Calculated properties

clean monoclinic HfO$_{2}$($\bar{1}$11) surface, I atom (in I3Si; bonded to Si, and to Hf of the surface; one of 2 alike) of reacted SiI4 (split into I3Si (on Hf and O) and I (on Hf)), coverage 0.76 per nm² | r2SCAN+rVV10 (remark: other products may be lower) | I–Si bond length: 2.48 Å | I–Hf bond length to the surface: 3.39 Å | height relative to the topmost heavy atom of the surface before adsorption: 2.0 Å